DFT results

Task: estimate the DFT (r2SCAN) result for a neutral Zr vacancy in half-Heusler BiCoZr (24-atom simulation cell).
Answer: mean outward shift of the defect site's first shell of neighbours 0.007 Å and largest shift of a host atom 0.044 Å

Task: estimate the DFT (PBEsol) result for a neutral Fe vacancy in orthorhombic CoFeB (Ima2) (biaxially strained by +1.5% in the (001) plane (tetragonal {100}), cell of 24 atoms).
Answer: mean outward shift of the defect site's first shell of neighbours -0.030 Å and largest shift of a host atom 0.090 Å